Simulation summary

hexagonal diamond silicon (P63/mmc, no. 194) by GGA-PBE -> G_Hill 61.79 GPa, Hill Young's modulus EH 150.5 GPa, C11 181.8 GPa, C12 48.94 GPa, C13 33.34 GPa; vs observed: Si (Fd-3m): shear modulus 66.6 GPa (isotropic aggregate from single-crystal elastic constants); Si (phase not stated): Young's modulus 170 GPa (polycrystal, 298 K, polysilicon, uncertainty 10 GPa)
CdMnS2 (C2/m, no. 12) by PET-OMat-S (machine-learned potential) -> G_Hill 20.20 GPa, Hill Young's modulus EH 55.51 GPa, Poisson's ratio (Hill) 0.374, longitudinal sound speed in the polycrystalline material 4.487 km/s, aggregate shear-wave velocity VS 2.014 km/s, θD from elastic constants 252.2 K
InAl3O6 (R-3, no. 148), keeping the GaAl3O6 lattice by r²SCAN -> G_Hill 138.1 GPa, Hill Young's modulus EH 353.7 GPa, C11 550.0 GPa, C12 209.7 GPa, C13 132.0 GPa
Cd3Zn5S8 (P3m1, no. 156) by PET-MAD-S 1.6 (machine-learned potential) -> G_Hill 23.86 GPa, Hill Young's modulus EH 64.04 GPa, C11 98.85 GPa, C12 51.57 GPa, C13 44.87 GPa, C33 128.6 GPa